homogeneous gas-phase protolytic reaction between GeH₂(OCH₃)₂ and CH₃OH producing GeH(OCH₃)₃ and H₂ / transition-state theory with Eckart tunneling on r2SCAN-D4//ωB97X-D3(BJ) (remark: the same calculation in ωB97M-V missed its lab check on rates) / log10 k at 100 °C (high-pressure limit, k in cm³ molecule⁻¹ s⁻¹) -31.1 / log10 k at 200 °C (high-pressure limit, k in cm³ molecule⁻¹ s⁻¹) -27.7 / log10 k at 300 °C (high-pressure limit, k in cm³ molecule⁻¹ s⁻¹) -25.4 / log10 k at 400 °C (high-pressure limit, k in cm³ molecule⁻¹ s⁻¹) -23.7